First-principles data

The band of the Si-O stretch of OH bonded to Si (2 modes per cell) at the reacting site before the step O-H* + HfCl4 → O-HfCl3* + HCl on α-quartz SiO$_{2}$(0001) covered with geminal silanols at a density of 9.7 nm⁻² (1.4 nm² cell) was studied in PBEsol, where its mean length of the stretching bonds equals 1.626 Å.